With DFT-r2SCAN, we obtain for the V_Al–N complex in cubic intermetallic AuAl2 (space group Fm-3m, No. 225) (N next to 4 Al, one Au atom moved from its own site to a site of Al) (remark: not checked against measurements) a binding energy of interstitial N to the vacancy (positive if they attract, without zero-point energy) of 1.33 eV and a binding energy of interstitial N to the vacancy (positive if they attract, with zero-point energy) of 1.32 eV.